YZr₂N₃ in I4/mmm by DFT-PBEsol -> near-Fermi-level density of states (DOS, window half-width ≈ 0.2 eV) 0.266 states/eV per atom
rhombohedral Bi in R-3m, -0.8% biaxial strain in the (11-20) plane by r2SCAN+D4 -> near-Fermi-level density of states (DOS, window half-width ≈ 0.2 eV) 0.075 states/eV per atom
TaWMo₂N₄ in P3̄m1, at 3 gigapascals by r2SCAN-L -> near-Fermi-level density of states (DOS, window half-width ≈ 0.2 eV) 0.341 states/eV per atom
Ta₃PtN in Pm3̄m, constrained to the V₃PtN lattice by optB88-vdW+SOC -> near-Fermi-level density of states (DOS, window half-width ≈ 0.2 eV) 0.592 states/eV per atom